Calculated properties

Compound; Space group; Case; Method; Remark; Result
non-crystalline In–Ga–Zn oxide with [In]:[Ga]:[Zn] = 2:1:3; -; "O atom (bonded to 2 In, 1 Ga and 1 Zn; 2.35 Å from the defect) at interstitial H (charge -1; as a hydroxyl; nearest metals In at 2.5 Å, In at 2.5 Å, Zn at 2.9 Å, In at 2.9 Å and Zn at 3.0 Å)"; r2SCAN; "not checked against measurements; a learned potential made the glass; metals trap two of the electrons, and in HSE06 such forms are almost never as stable as charge +1; includes a lasting rearrangement of the glass; without the cell's charged background, about 0.2 eV higher per unit of positive charge; with the core hole its sign may differ"; "initial-state O 1s core-level binding energy shift relative to the O average in the defect-free film 0.32 eV; initial-state ΔBE(O 1s) vs. the same atom without the defect 0.08 eV"
rearranged model of F-containing a-SiO2 with HF adsorbed at an areal density of 4.1 nm⁻²; -; reaction HF(g) → HF(surface, split or whole), 1.45 nm² surface cell; RPBE//r2SCAN+rVV10; "not checked against measurements; a rebuilt layer, which a real surface needn't reach; one patch of a glass that a learned potential made"; "mean energy of reaction for building up this coverage from zero -0.56 eV; ΔE_r averaged over the coverage interval starting at 2.8 nm⁻² and ending at this coverage -0.66 eV"
intermediate in the aqueous cleavage of the Ge-Ge bond of GeH(GeH3)2-GeH3 (a cluster model of germanium) by NH2O⁻; -; "3 further explicit waters, etchant at 1 mol/L, direct path with no adduct; at this point: with the bond broken and a new group on the center"; ωB97M-V/SMD//B3LYP-D4; -; "IAO partial charge of the central Ge 0.55 e; IAO charge on the leaving Ge -0.41 e; Ge-O WBO (newly formed bond) 0.67"
clean wurtzite ZnO(10-10); -; adsorbed product of the step WF5* → WF4* + F* (earlier: WF6 dissociates at its bond to F), coverage = 0.75/nm2; r2SCAN on r2SCAN+rVV10 geometries; the product may have lower forms; adsorbate-induced vacuum level shift relative to the adsorbate-free surface 0.79 eV
O_i near the SiO2/Al0.25Ga0.75N interface, both polar faces of Al0.25Ga0.75N; -; 2.4 Å into the Al0.25Ga0.75N from interface 2, the N face, (000-1), of Al0.25Ga0.75N against SiO2, bonded to 2 Al + 2 Ga at charge +2, bonded to 2 Al + 1 Ga at charge -2; HSE06; "one site in one model; the defect moves or rebonds away from this site"; "net spin polarization N↑ − N↓ in charge state +2 2 Bohr magnetons; shortest bond length of the O atom, to Al, charge state +2 1.924 Å; IAO charge of the O atom, charge state +2 -0.77 e; largest local magnetic moment by Hirshfeld analysis, on N, charge state +2 0.89 Bohr magnetons"
bare Si(111) reconstructed 2×2 with adatoms and rest atoms; -; "C atom (bonded to 3 H and Si; C-Si 1.85 Å; one of 2 alike) of intact adsorbed SiMe3(NMe2), coverage = 0.65/nm2"; PBEsol ΔSCF on r2SCAN+rVV10 geometries; "its lab check passed, but had no case like this; the real surface's full reconstruction is left out"; C 1s binding energy (referenced to the vacuum level of the adsorbate-free surface, calibrated to one measured line) 289.78 eV
adsorbate-free Ni(111) surface; -; ordered monolayer of the alcohol C8H18O (R-OH → RO* + ½ H2, R = octyl), areal density 4.81 nm⁻², 1-molecule supercell; BEEF-vdW on rev-vdW-DF2 geometries; "this kind of calculation missed its lab check; such changes were mostly too negative"; work-function modification Δϕ due to the coating -1.99 eV
aluminum nitride; -; Mg-for-Al substitution adjacent to a Sc-for-Al substitution, charge -1, atom: N with 2 Al at 1.83 Å, 1 Sc at 2.00 Å and 1 Mg at 2.04 Å, 2.0 Å from the defect; r2SCAN; -; "net Bader charge on N in the ground state -2.20 e; Δq_Bader(N) relative to the pristine bulk 0.20 e"
luzonite Ga3AlAs4; P-43m; Si on Al's site, an ordered alloy, with the pure elements as reservoirs; HSE06; not checked against measurements; "formation energy with the Fermi level at midgap 1.28 eV; equilibrium charge state for a mid-gap Fermi level 1 e; energy of formation for net charge +1 with the electron chemical potential at the VBM 0.45 eV"
the aqueous cleavage of the Si-Si bond of SiH2(SiH3)-SiH3 (a cluster model of silicon) by water; -; 1 further explicit water, in pure water, direct path with no adduct; r2SCAN-D4/SMD//B3LYP-D4; this method missed its lab check; "Gibbs energy of activation at 25 °C taken as the largest increase from the reactants or any preceding minimum 154.2 kJ mol⁻¹; log10 k (Eyring, per bond, k in s⁻¹, 25 °C, pure water) -14.2"
non-crystalline In–Ga–Zn oxide with [In]:[Ga]:[Zn] = 1:4:1; -; Ga atom (bonded to 5 O at 1.85 to 2.10 Å), pristine structure from quench run 4; HSE06 on r2SCAN geometries; "such values missed their lab check; a learned potential made the glass"; C_Q(⁷¹Ga) -19.1 MHz
bare TiO2-terminated tetragonal SrTiO3(001) after adsorption of 0.8 HBr per nm²; -; 1.21 nm² surface cell; r2SCAN+rVV10; -; "mean atoms-in-molecules (AIM) charge by Bader partitioning for added H with O coordination number 1 0.59 e; r(H-O), average bond length for added H atoms bonded to 1 O 0.969 Å"